DFT results

We ran HSE06 ΔSCF on an O atom (bonded to 3 Al at 1.81 to 1.98 Å; 4.8 Å from the defect's centre; 1.0 Å into the amorphous Al2O3 from the interface) at an O vacancy (charge 0; 2.0 Å into the amorphous Al2O3 from the interface) in a stack of amorphous Al2O3 on amorphous InGaZnO4 (remark: atoms' shifts narrowly missed their lab check; one small model of the interface; includes a wider rearrangement of the stack) and found that its O 1s CLS vs. the same atom with the defect absent is 1.17 eV. We ran LAK ΔSCF on r2SCAN geometries on an O atom (of a hydroxyl; neighbours Ga at 1.93 Å (which has 4 O), In at 2.17 Å (6 O); H at 0.986 Å; 0.99 Å from the defect) at interstitial H (charge -1; as a hydroxyl; nearest metals Ga at 2.4 Å, In at 2.6 Å, Ga at 2.6 Å, In at 3.0 Å and Zn at 3.1 Å) in amorphous 2:3:1 indium-gallium-zinc oxide (remark: a learned potential made the glass; metals trap two of the electrons, and in HSE06 such forms are almost never as stable as charge +1; without the cell's charged background, about 0.2 eV higher per unit of positive charge) and found that its O 1s chemical shift in binding energy, referenced to the average of all O sites in the defect-free film is 0.73 eV. We ran r2SCAN ΔSCF on an O atom (neighbours Ga at 1.83 Å (which has 4 O), In at 2.15 Å (3 O), In at 2.21 Å (6 O); 3.85 Å from the defect) at an O vacancy holding one H (charge -1; as H on metal; the missing O was bonded to 1 Ga and 3 Zn; nearest metals Zn at 2.0 Å, Ga at 2.0 Å, In at 2.1 Å, Zn at 2.8 Å and Ga at 2.9 Å) in amorphous InGaZnO4 quenched at 3 K/ps (remark: not checked against measurements; a learned potential made the glass; metals trap two of the electrons, and in HSE06 such forms are almost never as stable as charge +1; without the cell's charged background, about 0.2 eV higher per unit of positive charge) and found that its O 1s chemical shift in binding energy, referenced to the average of all O sites in the defect-free film is -0.50 eV. We ran r2SCAN ΔSCF on an O atom (bonded to 1 Mg at 1.96 Å and 2 Hf at 1.96 to 2.06 Å; bonded to the added Mg; 4.2 Å into the monoclinic HfO2(010) from the electrode's outer plane) at Mg on Hf's site (3.2 Å into the monoclinic HfO2(010) from the electrode's outer plane) in a stack of metal-insulator-metal stack of monoclinic (010) HfO2 with (001) TiN electrodes and an additional oxygen dose of 3.7 × 10¹⁴ atoms/cm² (remark: atoms' shifts narrowly missed their lab check; one small model of the interface) and found that its O 1s CLS vs. the same atom with the defect absent is -0.48 eV. We ran r2SCAN ΔSCF on HSE06 geometries on an O atom (bonded to 2 Si at 1.61 to 1.63 Å with an angle of 147°; 2.6 Å into the amorphous SiO2 from the Si0.75Ge0.25/SiO2 interface at the channel's lower face) in a stack of HfO2/SiO2 bilayer on (001)-oriented Si0.75Ge0.25 epitaxially strained to the Si lattice (remark: atoms' shifts narrowly missed their lab check; one small model of the interface; the alloy is an ordered stand-in) and found that its O 1s core-electron binding-energy shift ΔEb against the interior average of the amorphous SiO2 on the top face of the channel is 0.01 eV. We ran r2SCAN ΔSCF on r2SCAN+rVV10 geometries on an O atom (in a molecule with no bond to the surface; bonded to C and Si; accepting an H bond from O) of intact adsorbed SiMe3(OEt) on amorphous SiO2 with 4.1 OH per nm² (coverage 0.69 per nm²) (remark: not checked against measurements; one small patch, and a learned potential made the glass; the surface is metastable, as it has a lower form) and found that its core-level O 1s binding-energy shift (relative to O bonded to C and Si in gaseous SiMe3(OEt)) is 0.24 eV, its initial-state part of the O 1s shift (relative to O bonded to C and Si in gaseous SiMe3(OEt)) is 1.05 eV and its final-state (screening) part of the O 1s shift (relative to O bonded to C and Si in gaseous SiMe3(OEt)) is -0.81 eV. When an O atom (of a hydroxyl; neighbours Zn at 1.98 Å (which has 4 O), Zn at 2.00 Å (4 O), Zn at 2.13 Å (4 O); H at 0.968 Å; 0.97 Å from the defect) at interstitial H (charge +1; as a hydroxyl; nearest metals Zn at 2.5 Å, Zn at 2.5 Å, Zn at 2.6 Å, Zn at 2.7 Å and Zn at 2.8 Å) in amorphous In-Zn-O with In:Zn = 1:5 is calculated with HSE06 ΔSCF on r2SCAN geometries (remark: a learned potential made the glass; includes a lasting rearrangement of the glass; without the cell's charged background, about 0.2 eV higher per unit of positive charge), the O 1s chemical shift in binding energy, referenced to the average of all O sites in the defect-free film is 2.57 eV. We ran r2SCAN ΔSCF on the Al-vacancy pair (Al_{Ga}–Vac_{Ga}) in β-Ga2O3 (charge -3, on the Ga site with 4 O at 1.84 to 1.87 Å, atom: O with 3 Ga at 1.89 to 1.94 Å, 2.0 Å from the defect) (remark: such values missed their lab check) and found that its oxygen 1s core-electron binding energy minus its value at the same site in the defect-free lattice is -2.17 eV, its O 1s BE shift referenced to the mean over O sites in the pristine host is -2.07 eV, its initial-state component of the oxygen 1s XPS chemical shift, referenced to the same crystallographic site in the defect-free host is -2.26 eV and its ΔEB(O 1s) due to final-state effects (vs. the same site in the pristine host) is 0.09 eV. When an O atom (in Cl3MoO; bonded to Mo, and to Si of the surface) of reacted MoOCl4 (split into Cl3MoO (on Ni and Si) and Cl (on Si)) on bare NiSi(010), in the setting Pnma, whose b is the shortest axis (coverage 0.89 per nm²) is calculated with RPBE ΔSCF on r2SCAN+rVV10 geometries (remark: not checked against measurements; the thin slab distorts; the surface is metastable, as it has a lower form; other products may be lower), the O 1s XPS chemical shift referenced to O bonded to Mo in the free MoOCl4 molecule after addition of the adsorbate-free surface's work function is -3.99 eV. We ran r2SCAN ΔSCF on Si replacing Hf (Si_{Hf}) in ordered Hf0.5Zr0.5O2 in Pc, #7 (polar orthorhombic phase, Hf and Zr in alternate (001) planes, charge 0, atom: O with 2 Zr at 2.04 to 2.17 Å and 1 Hf at 2.07 Å, 2.4 Å from the defect) (remark: such values missed their lab check) and found that its oxygen 1s core-electron binding energy minus its value at the same site in the defect-free lattice is -0.77 eV, its O 1s BE shift referenced to the mean over O sites in the pristine host is -0.55 eV, its initial-state component of the oxygen 1s XPS chemical shift, referenced to the same crystallographic site in the defect-free host is -0.71 eV and its ΔEB(O 1s) due to final-state effects (vs. the same site in the pristine host) is -0.06 eV. We ran r2SCAN ΔSCF on an O atom (neighbours Ga at 1.81 Å (which has 4 O), Ga at 1.87 Å (4 O), Zn at 1.95 Å (4 O)) in amorphous 4:1:1 indium-gallium-zinc oxide (quenched, defect-free, sample ID 2) (remark: not checked against measurements; a learned potential made the glass) and found that its O 1s chemical shift in binding energy, referenced to the average of all O sites in the defect-free film is 0.64 eV. When an O atom (bonded to 2 Ge at 1.74 to 1.75 Å with an angle of 132°; 5.0 Å into the amorphous GeO2 from the interface) in a stack of nitrided Ge(001)/GeO2 stack is calculated with r2SCAN ΔSCF on HSE06 geometries (remark: atoms' shifts narrowly missed their lab check; one small model of the interface), the O 1s XPS peak shift towards higher binding energy from the average position inside the amorphous GeO2 is 0.02 eV. We ran PBEsol ΔSCF on HSE06 geometries on an O atom (bonded to 3 Al at 1.75 to 2.05 Å; 2.9 Å from the defect's centre; 5.1 Å into the amorphous Al2O3 from the interface at the Ga face (0001) of GaN) at an O vacancy (charge 0; 3.6 Å into the amorphous Al2O3 from the interface at the Ga face (0001) of GaN) in a stack of (0001) GaN capped with Al2O3 (remark: atoms' shifts narrowly missed their lab check; one small model of the interface; the glass has partly ordered) and found that its O 1s CLS vs. the same atom with the defect absent is -0.33 eV, its initial-state part of the defect-induced O 1s BE shift (same atom, with vs. without the defect) is -0.14 eV and its final-state relaxation contribution to the O 1s BE shift vs. the same atom with no defect is -0.19 eV. We ran LAK ΔSCF on r2SCAN geometries on an O atom (bonded to 1 Hf at 2.03 Å and 3 Ti at 2.12 to 2.15 Å; 3.1 Å from the defect's centre; 1.2 Å outside the electrode's outer plane that the polarization points towards) at Al on Hf's site (3.1 Å into the orthorhombic Hf0.5Zr0.5O2 from the electrode's outer plane that the polarization points towards) in a stack of orthorhombic Hf0.5Zr0.5O2 between TiN(111) electrodes with 5.6 more O per nm² (remark: atoms' shifts narrowly missed their lab check; one small model of the interface; the oxide has a head-to-head domain wall; the shift's zero is unsure by a few tenths of an eV) and found that its core-level O 1s binding-energy shift (relative to the mean line 3 to 5.5 Å from the metal in the orthorhombic Hf0.5Zr0.5O2 without the defect) is -0.30 eV. We ran LAK ΔSCF on r2SCAN geometries on an O atom (of a hydroxyl; neighbours Zn at 1.96 Å (which has 4 O), Zn at 2.03 Å (5 O), Zn at 2.07 Å (5 O); H at 1.017 Å; 1.02 Å from the defect) at interstitial H (charge +1; as a hydroxyl; nearest metals Zn at 2.2 Å, Zn at 2.4 Å, Zn at 2.5 Å, In at 2.6 Å and In at 2.7 Å) in amorphous In-Zn oxide (In:Zn = 1:1) (remark: a learned potential made the glass; includes a lasting rearrangement of the glass; without the cell's charged background, about 0.2 eV higher per unit of positive charge) and found that its O 1s chemical shift in binding energy, referenced to the average of all O sites in the defect-free film is 1.42 eV. When an O atom (bonded to 2 Si at 1.61 to 1.62 Å with an angle of 130°; 6.7 Å into the amorphous SiO2 from the interface) in a stack of (001)-oriented monoclinic HfO2 on amorphous SiO2 is calculated with HSE06 ΔSCF (remark: atoms' shifts narrowly missed their lab check; one small model of the interface; includes this model's interface dipole), the O 1s core-level shift relative to the mean binding energy inside the monoclinic HfO2 is 1.74 eV. When an O atom (bonded to 2 Si at 1.61 to 1.68 Å with an angle of 148°; 3.4 Å from the defect's centre; 0.5 Å into the amorphous SiO2 from the interface) at a Si dangling bond (backed by three Si, a centre of the Pb family) (charge -1; 0.6 Å into the Si from the interface) in a stack of nitrided Si(110)/SiO2 stack is calculated with PBEsol ΔSCF on HSE06 geometries (remark: atoms' shifts narrowly missed their lab check; one small model of the interface), the O 1s BE shift (reference: mean peak position inside the amorphous SiO2, defect absent) is -1.19 eV, the initial-state (IS) core-level shift ΔEIS of O 1s, with the mean binding energy inside the defect-free amorphous SiO2 taken as zero is -0.21 eV and the O 1s binding energy shift arising from final-state effects, relative to the average line inside the amorphous SiO2 in the absence of the defect is -0.98 eV. When the N-vacancy pair (N_{O}–Vac_{O}) in baddeleyite (ZrO2) (charge +1, on the O site with 3 Zr at 2.05 to 2.16 Å and the O site with 4 Zr at 2.15 to 2.27 Å, atom: O with 4 Zr at 2.04 to 2.32 Å, 4.1 Å from the defect) is calculated with r2SCAN ΔSCF (remark: such values missed their lab check), the oxygen 1s core-electron binding energy minus its value at the same site in the defect-free lattice is 0.51 eV, the O 1s BE shift referenced to the mean over O sites in the pristine host is 0.73 eV, the initial-state component of the oxygen 1s XPS chemical shift, referenced to the same crystallographic site in the defect-free host is 0.50 eV and the ΔEB(O 1s) due to final-state effects (vs. the same site in the pristine host) is 0.01 eV. When an O atom (bonded to 2 Al at 1.80 to 1.82 Å and 1 Ti at 1.91 Å; 2.5 Å from the defect's centre; 1.8 Å into the amorphous Al2O3 from the electrode's outer plane) at an O vacancy (1.9 Å into the amorphous Al2O3 from the electrode's outer plane) in a stack of TiN(001)/a-Al2O3/TiN(001) stack with 5.2 extra O atoms per nm² is calculated with r2SCAN ΔSCF (remark: atoms' shifts narrowly missed their lab check; one small model of the interface; the stack has a lower, rebuilt form), the O 1s CLS vs. the same atom with the defect absent is 0.53 eV. When an O atom (bonded to 3 Al at 1.77 to 1.80 Å; 5.1 Å into the amorphous Al2O3 from the interface) in a stack of Al2O3 on cation-terminated In0.5Ga0.5As(001) is calculated with PBEsol ΔSCF on HSE06 geometries (remark: atoms' shifts narrowly missed their lab check; one small model of the interface; the alloy is an ordered stand-in), the O 1s XPS peak shift towards higher binding energy from the average position inside the amorphous Al2O3 is 0.35 eV, the O 1s XPS shift (initial-state part, referenced to the average peak position inside the amorphous Al2O3 film) is 0.31 eV and the ΔBE(O 1s) from final-state screening (vs. a-Al2O3 interior average) is 0.04 eV. We ran PBEsol ΔSCF on r2SCAN+rVV10 geometries on an O atom (bonded to S) of intact adsorbed MeSO3H on Mo(110), with half a layer of O in threefold hollows (2×1) (coverage 0.89 per nm²) (remark: not checked against measurements; at best metastable, as a reacted form is lower) and found that its core-level O 1s binding-energy shift (relative to O bonded to S in gaseous MeSO3H, after adding the adsorbate-free surface's work function) is -1.10 eV. We ran HSE06 ΔSCF on r2SCAN geometries on an O atom (of a hydroxyl; neighbours Zn at 1.98 Å (which has 4 O), Zn at 2.15 Å (5 O), In at 2.30 Å (5 O); H at 0.968 Å; 0.97 Å from the defect) at interstitial H (charge -1; as a hydroxyl; nearest metals Zn at 2.3 Å, Zn at 2.5 Å, In at 2.7 Å, In at 2.9 Å and In at 2.9 Å) in amorphous In-Zn-O with In:Zn = 2:1 (remark: a learned potential made the glass; it may ionize in a larger cell; metals trap two of the electrons, and in HSE06 such forms are almost never as stable as charge +1; includes a lasting rearrangement of the glass; without the cell's charged background, about 0.2 eV higher per unit of positive charge) and found that its O 1s chemical shift in binding energy, referenced to the average of all O sites in the defect-free film is 1.23 eV. We ran LAK ΔSCF on r2SCAN geometries on an O atom (of a hydroxyl; neighbours In at 2.11 Å (which has 6 O), In at 2.24 Å (6 O); H at 0.983 Å; 0.98 Å from the defect) at interstitial H (charge -1; as a hydroxyl; nearest metals In at 2.4 Å, In at 2.5 Å, Ga at 2.9 Å, Ga at 2.9 Å and In at 3.1 Å) in amorphous 4:2:3 indium-gallium-zinc oxide (remark: a learned potential made the glass; it may ionize in a larger cell; metals trap two of the electrons, and in HSE06 such forms are almost never as stable as charge +1; includes a lasting rearrangement of the glass; without the cell's charged background, about 0.2 eV higher per unit of positive charge) and found that its O 1s chemical shift in binding energy, referenced to the average of all O sites in the defect-free film is 0.75 eV. When an O atom (neighbours Ga at 1.84 Å (which has 5 O), Zn at 1.96 Å (4 O), In at 2.09 Å (6 O)) in amorphous 1:1:2 indium-gallium-zinc oxide (quenched, defect-free, sample ID 1) is calculated with HSE06 ΔSCF on r2SCAN geometries (remark: not checked against measurements; a learned potential made the glass), the O 1s chemical shift in binding energy, referenced to the average of all O sites in the defect-free film is -0.27 eV. When an O atom (neighbours Zn at 1.96 Å (which has 4 O), In at 2.08 Å (5 O), In at 2.09 Å (6 O); 3.01 Å from the defect) at an O vacancy (charge 0; the missing O was bonded to 1 In and 2 Ga; nearest metals Ga at 1.6 Å, Ga at 1.6 Å, In at 2.7 Å, Ga at 3.2 Å and Zn at 3.3 Å) in amorphous 2:1:2 indium-gallium-zinc oxide is calculated with r2SCAN ΔSCF (remark: not checked against measurements; a learned potential made the glass), the O 1s chemical shift in binding energy, referenced to the average of all O sites in the defect-free film is -0.49 eV. When an O atom (bonded to H and C; donating an H bond to F) of intact adsorbed HCOOH on F-terminated m-HfO2(-111) (18.3 F nm⁻²) (coverage 0.76 × 10¹⁴ cm⁻²) is calculated with HSE06 ΔSCF on r2SCAN+rVV10 geometries (remark: not checked against measurements; the surface is metastable, as it has a lower form; a bond of the surface opens), the O 1s CLS vs. gaseous HCOOH (O site bonded to H and C) is 0.27 eV. We ran LAK ΔSCF on r2SCAN geometries on an O atom (neighbours Ga at 1.87 Å (which has 4 O), Ga at 1.92 Å (4 O), Ga at 2.12 Å (5 O); 3.95 Å from the defect) at an O vacancy (charge +2; the missing O was bonded to 1 In and 2 Ga; nearest metals Ga at 2.4 Å, In at 2.5 Å, Ga at 2.9 Å, Ga at 2.9 Å and Ga at 3.3 Å) in amorphous In-Ga-Zn oxide (In:Ga:Zn = 1:4:1) (remark: not checked against measurements; a learned potential made the glass; without the cell's charged background, about 0.2 eV higher per unit of positive charge) and found that its O 1s chemical shift in binding energy, referenced to the average of all O sites in the defect-free film is 0.22 eV. We ran LAK ΔSCF on r2SCAN geometries on an O atom (neighbours Ga at 1.81 Å (which has 4 O), Ga at 1.92 Å (3 O), In at 2.12 Å (5 O); 2.17 Å from the defect) at an O vacancy (charge 0; the missing O was bonded to 4 Ga; nearest metals Ga at 1.3 Å, Ga at 1.6 Å, Ga at 2.3 Å, Ga at 2.3 Å and Ga at 3.4 Å) in amorphous In-Ga-O with In:Ga = 1:5 (remark: not checked against measurements; a learned potential made the glass) and found that its O 1s chemical shift in binding energy, referenced to the average of all O sites in the defect-free film is -0.03 eV. When an O atom (bonded to 2 Al at 1.83 to 2.03 Å and 2 Zn at 1.96 to 2.00 Å; bonded to the added Al; 0.6 Å into the amorphous InGaZn4O7 from the interface) at Al on Zn's site with added H (charge +2; 2.2 Å into the amorphous InGaZn4O7 from the interface) in a stack of amorphous InGaZn4O7 capped with amorphous Al2O3 is calculated with PBEsol ΔSCF on HSE06 geometries (remark: atoms' shifts narrowly missed their lab check; one small model of the interface; includes a wider rearrangement of the stack), the O 1s BE shift (reference: mean peak position inside the amorphous InGaZn4O7, defect absent) is 1.28 eV, the initial-state (IS) core-level shift ΔEIS of O 1s, with the mean binding energy inside the defect-free amorphous InGaZn4O7 taken as zero is 0.68 eV and the O 1s binding energy shift arising from final-state effects, relative to the average line inside the amorphous InGaZn4O7 in the absence of the defect is 0.60 eV. We ran HSE06 ΔSCF on r2SCAN geometries on an O atom (neighbours Zn at 1.98 Å (which has 5 O), Ga at 2.01 Å (5 O), In at 2.18 Å (5 O), In at 2.25 Å (5 O); 2.79 Å from the defect) at an O vacancy (charge +2; the missing O was bonded to 3 In; nearest metals In at 2.3 Å, In at 2.5 Å, In at 2.7 Å, Ga at 3.3 Å and Ga at 3.9 Å) in amorphous 1:2:1 indium-gallium-zinc oxide (remark: not checked against measurements; a learned potential made the glass; without the cell's charged background, about 0.2 eV higher per unit of positive charge) and found that its O 1s chemical shift in binding energy, referenced to the average of all O sites in the defect-free film is 0.26 eV. We ran r2SCAN ΔSCF on HSE06 geometries on an O atom (bonded to 1 Al at 1.75 Å and 2 Hf at 2.08 to 2.13 Å; 2.1 Å from the defect's centre; 0.6 Å into the amorphous Al2O3 from the interface) at an O vacancy (charge +2; 1.9 Å into the amorphous Al2O3 from the interface) in a stack of amorphous Al2O3 capped with amorphous HfO2 (remark: atoms' shifts narrowly missed their lab check; one small model of the interface; includes a wider rearrangement of the stack; the band offset between the layers probably has the wrong sign) and found that its O 1s BE shift (reference: mean peak position inside the amorphous HfO2, defect absent) is 0.75 eV. When an O atom (bonded to 3 Al at 1.84 to 1.90 Å; 3.0 Å from the defect's centre; 5.3 Å into the amorphous Al2O3 from the interface at the Ga face (0001) of Al0.25Ga0.75N) at an O vacancy (charge 0; 4.8 Å into the amorphous Al2O3 from the interface at the Ga face (0001) of Al0.25Ga0.75N) in a stack of (0001) Al0.25Ga0.75N capped with Al2O3 is calculated with PBEsol ΔSCF on HSE06 geometries (remark: atoms' shifts narrowly missed their lab check; one small model of the interface; the glass has partly ordered; atoms move off their sites), the O 1s CLS vs. the same atom with the defect absent is -0.33 eV, the initial-state part of the defect-induced O 1s BE shift (same atom, with vs. without the defect) is -0.17 eV and the final-state relaxation contribution to the O 1s BE shift vs. the same atom with no defect is -0.16 eV.